First-principles data

With r2SCAN with semicore states, we obtain for an O atom (bonded to 1 In and 2 Ga at 1.88 to 2.10 Å) in underdense amorphous InGaZnO4 of density 5.24 g/cm³ (quenched, defect-free, sample ID 5) (remark: such values missed their lab check; a learned potential made the glass) a ¹⁷O NMR quadrupolar coupling parameter C_Q of 3.05 MHz.
With DFT-r2SCAN, we obtain for an O atom (bonded to 1 Ga and 2 Zn; 3.73 Å from the defect) at an O vacancy (charge 0; the missing O was bonded to 1 In, 1 Ga and 1 Zn; nearest metals Ga at 1.4 Å, Zn at 1.5 Å, In at 2.8 Å, Ga at 3.3 Å and Zn at 3.5 Å) in amorphous 1:1:4 indium-gallium-zinc oxide (remark: such values missed their lab check; a learned potential made the glass) a ¹⁷O NMR quadrupolar coupling parameter C_Q of 4.38 MHz and an electric-field-gradient (EFG) asymmetry η of 0.50.
Calculations on an O atom (bonded to 2 Ga and 1 Zn; 3.86 Å from the defect) at interstitial H (charge +1; as a hydroxyl; nearest metals In at 2.5 Å, In at 2.7 Å, Ga at 3.0 Å, In at 3.2 Å and In at 3.3 Å) in amorphous In-Ga-Zn oxide (In:Ga:Zn = 1:4:1) with LAK on r2SCAN geometries (remark: such values missed their lab check; a learned potential made the glass) yield a ¹⁷O NMR quadrupolar coupling parameter C_Q of 4.90 MHz.
With DFT-r2SCAN, we obtain for an O atom (of a hydroxyl; neighbours Ga at 1.93 Å (which has 5 O), Zn at 2.05 Å (5 O); H at 0.988 Å; 0.99 Å from the defect) at interstitial H (charge -1; as a hydroxyl; nearest metals Ga at 2.4 Å, Ga at 2.5 Å, Zn at 2.5 Å, Ga at 2.7 Å and Ga at 2.9 Å) in a-Ga-Zn-O (cation ratio Ga:Zn = 1:1) (remark: such values missed their lab check; a learned potential made the glass; metals trap two of the electrons, and in HSE06 such forms are almost never as stable as charge +1; includes a lasting rearrangement of the glass) a ¹⁷O NMR quadrupolar coupling parameter C_Q of -4.90 MHz and an electric-field-gradient (EFG) asymmetry η of 0.43.
With r2SCAN with semicore states, we obtain for an O atom (bonded to 2 In and 1 Ga at 1.85 to 2.09 Å) in amorphous 2:1:1 indium-gallium-zinc oxide (quenched, defect-free, sample ID 7) (remark: such values missed their lab check; a learned potential made the glass) a ¹⁷O NMR quadrupolar coupling parameter C_Q of 4.65 MHz.
Calculations on an O atom (bonded to 2 In, 1 Ga and 1 Zn at 1.88 to 2.24 Å) in amorphous 4:2:3 indium-gallium-zinc oxide (quenched, defect-free, sample ID 6) with DFT-r2SCAN (remark: such values missed their lab check; a learned potential made the glass) yield a ¹⁷O NMR quadrupolar coupling parameter C_Q of 2.55 MHz and an electric-field-gradient (EFG) asymmetry η of 0.79.
Calculations on an O atom (bonded to 4 In at 2.09 to 2.32 Å) in amorphous In-Ga-Zn oxide (In:Ga:Zn = 10:1:1) (defect-free, quenched sample 2) with LAK on r2SCAN geometries (remark: such values missed their lab check; a learned potential made the glass) yield a ¹⁷O NMR quadrupolar coupling parameter C_Q of 3.30 MHz.
Calculations on an O atom (bonded to 3 Ga at 1.85 to 2.02 Å) in amorphous Ga2O3 (defect-free, quenched sample 2) with r2SCAN with semicore states (remark: such values missed their lab check; a learned potential made the glass) yield a ¹⁷O NMR quadrupolar coupling parameter C_Q of 5.41 MHz.
With DFT-r2SCAN, we obtain for an O atom (bonded to 1 In and 2 Ga; 3.32 Å from the defect) (the higher in coupling of 2 such) at an O vacancy (charge +2; the missing O was bonded to 2 In and 1 Ga; nearest metals In at 2.1 Å, In at 2.7 Å, Ga at 3.0 Å, Ga at 3.1 Å and Ga at 3.2 Å) in a-In-Ga-O (cation ratio In:Ga = 1:1) (remark: such values missed their lab check; a learned potential made the glass; includes a lasting rearrangement of the glass) a ¹⁷O NMR quadrupolar coupling parameter C_Q of 5.53 MHz and an electric-field-gradient (EFG) asymmetry η of 0.57.